Calculated properties

Q: What does r2SCAN on HSE06 geometries give for O on N's site next to Zn on Al's site in wurtzite AlN in P63mc (charge +1, spin 1/2, about Cs symmetry, nucleus: N with 3 Al at 1.86 to 1.90 Å and 1 Zn at 1.92 Å, 3.26 Å from the atom with the most spin, mean of 2 alike)?
A: The e²Qq/h (¹⁴N) is 1.43 MHz and the integrated spin magnetization in the atom's Voronoi volume is 0.101 electrons.